tetragonal ReAg<sub>63</sub>Al<sub>8</sub> (I4/mmm, No. 139)
functional: r2SCAN
bulk modulus: 107 GPa

LiNO3 (P4332)
functional: r2SCAN+rVV10
D<sub>calc</sub>: 1.40 g/cm³
formation energy with respect to competing phases: 74 meV/atom
energy of cohesion: 4.00 eV/atom
lab value: LiNO3 (R-3c): density = 2.38 g/cm³ (given as specific gravity)

triclinic NaLi<sub>2</sub>Ge<sub>3</sub>SeS<sub>5</sub> (P-1, No. 2)
functional: HSE06
theoretical VBM–CBM gap: 2.9 eV

rhombohedral Ca<sub>4</sub>TiSn<sub>3</sub>O<sub>12</sub> (R-3, No. 148)
functional: r2SCAN
formation energy per atom: -2.7 eV/atom

orthorhombic Zr<sub>9</sub>Ta<sub>3</sub>Pd<sub>32</sub>Al<sub>14</sub> (Cmm2, No. 35)
functional: r2SCAN
bulk modulus: 171 GPa

monoclinic Ag<sub>2</sub>CdTiO<sub>4</sub> (P2/c, No. 13)
functional: HSE06
formation energy per atom: -1.5 eV/atom

triclinic RuAsP<sub>3</sub> (P1, No. 1)
functional: r2SCAN+rVV10
shear elastic modulus: 107 GPa
E-modulus: 259 GPa

orthorhombic MnGe<sub>7</sub>V<sub>8</sub>O<sub>32</sub> (Fmm2, No. 42)
functional: r2SCAN+U
D<sub>calc</sub>: 5.37 g/cm³
formation energy with respect to competing phases: 11 meV/atom

orthorhombic ordered MgTe<sub>0.75</sub>S<sub>0.25</sub> (Pmm2, No. 25)
functional: the study of doping limits (r2SCAN+rVV10, against HSE06's band edges)
E<sub>C</sub> − E<sub>F</sub> at the n-type doping limit: -0.47 eV
p-type doping limit above the VBM: 0.14 eV
higher of the two doping limits, each measured into the gap from its band edge: 0.14 eV

orthorhombic KGa<sub>3</sub>O<sub>5</sub> (Pna2<sub>1</sub>, No. 33), (100) slab
functional: r2SCAN
IP: 5.8 eV

cubic WRu<sub>15</sub>Si<sub>16</sub> (Fm-3m, No. 225)
functional: r2SCAN
bulk modulus: 276 GPa

orthorhombic GaOF (Pmmn, No. 59)
functional: rev-vdW-DF2
net spin moment: 0.0 Bohr magnetons per atom

tetragonal AgCd<sub>3</sub>Te<sub>4</sub> (I-42m, No. 121)
functional: r2SCAN+rVV10
formation energy per atom: -0.3 eV/atom

TiCo6Al (Fm-3m), (111) surface
functional: r2SCAN
surface energy γ: 2.2 J m⁻²

tetragonal TaW<sub>2</sub>B<sub>2</sub> (P4/mbm, No. 127), (221) slab
functional: r2SCAN
surface energy γ: 3.0 J m⁻²

Ba2MnWO8 (I-4)
functional: r2SCAN
D<sub>calc</sub>: 5.43 g/cm³
formation energy with respect to competing phases: 29 meV/atom
energy of cohesion: 5.68 eV/atom

W5ReSi12 (Cmmm), (100) surface
functional: the study of adsorption in HSE06 (starting from r2SCAN's structures)
H adsorption energy (HSE06): -0.79 eV
Cl adsorption energy (HSE06): -1.17 eV
E<sub>ads</sub>(H) − E<sub>ads</sub>(Cl) (HSE06): 0.38 eV

orthorhombic Ti<sub>5</sub>Nb<sub>3</sub>SnO (C222<sub>1</sub>, No. 20), (041) slab
functional: PBEsol
surface energy γ: 2.2 J m⁻²

tetragonal LiAlTiO<sub>4</sub> (P4<sub>1</sub>22, No. 91)
functional: r2SCAN
D<sub>calc</sub>: 3.61 g/cm³
formation energy with respect to competing phases: 39 meV/atom
energy of cohesion: 6.13 eV/atom

orthorhombic Ca<sub>2</sub>MgIr<sub>2</sub> (Immm, No. 71)
functional: r2SCAN
shear elastic modulus: 33 GPa
E-modulus: 87 GPa

Cs3Ga13As10 (P42/mmc)
functional: r2SCAN
net spin moment: 0.0 Bohr magnetons per atom

orthorhombic ordered Hf<sub>0.5</sub>Ti<sub>1.5</sub>N (Amm2, No. 38)
functional: r2SCAN+rVV10
formation energy per atom: -1.5 eV/atom

monoclinic MgTa<sub>10</sub>O<sub>26</sub> (Pc, No. 7)
functional: r2SCAN
formation energy per atom: -3.1 eV/atom

monoclinic PdAlGe<sub>2</sub>Ir<sub>2</sub>Te<sub>3</sub> (P2<sub>1</sub>/c, No. 14)
functional: r2SCAN+rVV10
D<sub>calc</sub>: 9.44 g/cm³
formation energy with respect to competing phases: 106 meV/atom
energy of cohesion: 4.73 eV/atom